Q: What does DFT-r2SCAN give for Zn6Rh5Ni (space group Immm)?
A: The net magnetic moment μ is 0.0 μ_B/atom.

Task: estimate the r2SCAN+rVV10 result for Sn3SrCs4Se9 (space group R3).
Answer: bulk modulus 20 GPa

Task: estimate the r2SCAN+rVV10 result for CuGaSnS4 (space group I-4).
Answer: cell volume per atom 22 A^3/atom

Q: What does DFT-r2SCAN give for Ti3Se4 (space group Cmm2)?
A: The heat of formation is -1.3 eV atom⁻¹.